r²SCAN+rVV10 predicts that Tl$_2$In$_2$SeS$_3$ (100) (Fmm2) has an ionization potential of 4.8 eV.